{"compound": "CaNi2As2", "space_group": "P4/nmm", "system": "ε_biax = -4.5% in the (001) plane, all other strains zero", "method": "r2SCAN", "remark": "doubtful: the k-mesh, or the interpolation on it, may be too coarse", "density of states within about 0.2 eV of the Fermi level [states/eV per atom]": 0.521}
{"compound": "Mg2Hf2Sc", "space_group": "I4/mmm", "method": "PBEsol", "remark": "doubtful", "density of states within about 0.2 eV of the Fermi level [states/eV per atom]": 0.883}
{"compound": "MgLaPt2Al2", "space_group": "P-3m1", "method": "LAK", "density of states within about 0.2 eV of the Fermi level [states/eV per atom]": 0.512}
{"compound": "VZn5Ag2", "space_group": "I4/mmm", "method": "r2SCAN", "density of states within about 0.2 eV of the Fermi level [states/eV per atom]": 0.326, "spin polarisation near the Fermi level [%]": -48.74, "largest spin moment on one atom [μB]": 1.314}
{"compound": "Sc2AuIn", "space_group": "P4/mmm", "method": "r2SCAN+SOC", "density of states within about 0.2 eV of the Fermi level [states/eV per atom]": 0.632, "mean Fermi velocity [10⁵ m/s]": 4.087}
{"compound": "Ni2Mo2Si3Ge", "space_group": "P4mm", "method": "N12-SX", "density of states within about 0.2 eV of the Fermi level [states/eV per atom]": 0.506}
{"compound": "La2CuSn6", "space_group": "Amm2", "system": "(001)-plane biaxial strain: +3%", "method": "r2SCAN-L", "density of states within about 0.2 eV of the Fermi level [states/eV per atom]": 0.327}
{"compound": "Cu5SnSi", "space_group": "P4/mmm", "method": "HSE06", "density of states within about 0.2 eV of the Fermi level [states/eV per atom]": 0.224}
{"compound": "La4GeAsSe2", "space_group": "P2/m", "method": "PBEsol", "density of states within about 0.2 eV of the Fermi level [states/eV per atom]": 0.300}
{"compound": "TiNi5As", "space_group": "P4/mmm", "method": "PBEsol+SOC", "density of states within about 0.2 eV of the Fermi level [states/eV per atom]": 0.468}
{"compound": "CoCuAl3", "space_group": "I4mm", "method": "v2-sregTM", "density of states within about 0.2 eV of the Fermi level [states/eV per atom]": 0.415}
{"compound": "Zr3Se2Te4", "space_group": "P-3m1", "system": "-2.25% biaxial strain in the (0001) plane, other dimensions held", "method": "r2SCAN+D3(BJ)", "density of states within about 0.2 eV of the Fermi level [states/eV per atom]": 0.260, "energy relative to the unstrained cell [meV/atom]": 9.480, "mean in-plane stress, positive in tension [GPa]": -2.317}
{"compound": "TaVNi6", "space_group": "Pmm2", "system": "(010)-plane biaxial strain: +3.6%", "method": "r2SCAN", "density of states within about 0.2 eV of the Fermi level [states/eV per atom]": 0.730, "energy relative to the unstrained cell [meV/atom]": 37.86, "mean in-plane stress, positive in tension [GPa]": 14.12}
{"compound": "TaAu2", "space_group": "Immm", "method": "PBEsol", "density of states within about 0.2 eV of the Fermi level [states/eV per atom]": 0.429, "mean Fermi velocity [10⁵ m/s]": 4.576}
{"compound": "Mn3FePd4", "space_group": "P2/m", "method": "PBEsol", "density of states within about 0.2 eV of the Fermi level [states/eV per atom]": 0.695, "spin polarisation near the Fermi level [%]": -54.41, "largest spin moment on one atom [μB]": 3.787}
{"compound": "ordered Zr0.8Ti0.2In", "space_group": "P4/mmm", "method": "LDA", "density of states within about 0.2 eV of the Fermi level [states/eV per atom]": 0.735}
{"compound": "Ag2Cu2Al", "space_group": "Imm2", "method": "r2SCAN", "density of states within about 0.2 eV of the Fermi level [states/eV per atom]": 0.257}
{"compound": "LiZrPt2", "space_group": "P4/mmm", "method": "PBEsol", "density of states within about 0.2 eV of the Fermi level [states/eV per atom]": 0.347, "mean Fermi velocity [10⁵ m/s]": 6.011, "shear modulus (Hill average) [GPa]": 53.74, "elastic constant C11 [GPa]": 203.3, "elastic constant C12 [GPa]": 149.7, "elastic constant C13 [GPa]": 100.6}
{"compound": "MgSc2CSn", "space_group": "P4/mmm", "method": "LDA (VWN)", "density of states within about 0.2 eV of the Fermi level [states/eV per atom]": 0.152}
{"compound": "In2Fe2SbTe3", "space_group": "Imm2", "method": "r2SCAN", "density of states within about 0.2 eV of the Fermi level [states/eV per atom]": 1.003, "spin polarisation near the Fermi level [%]": -50.17, "largest spin moment on one atom [μB]": 3.139}
{"compound": "Hf2NbAl", "space_group": "Cmcm", "system": "uniaxial strain ε = -3% along [001]", "method": "MN12-SX", "density of states within about 0.2 eV of the Fermi level [states/eV per atom]": 0.541}
{"compound": "ZrCoNiZn", "space_group": "F222", "system": "ε_biax = +3% in the (110) plane, all other strains zero", "method": "r2SCAN", "density of states within about 0.2 eV of the Fermi level [states/eV per atom]": 0.578, "mean Fermi velocity [10⁵ m/s]": 3.545, "energy relative to the unstrained cell [meV/atom]": 26.17, "mean in-plane stress, positive in tension [GPa]": 9.830}
{"compound": "Hf4VCrN4", "space_group": "Cm", "method": "r2SCAN", "density of states within about 0.2 eV of the Fermi level [states/eV per atom]": 0.393}
{"compound": "CoNiP", "space_group": "P4/nmm", "method": "WC", "density of states within about 0.2 eV of the Fermi level [states/eV per atom]": 0.207}